1. KSbF6 [Fm-3m], +1.5% uniaxial strain along [001]: PBEsol V/N 23.5 Å3/atom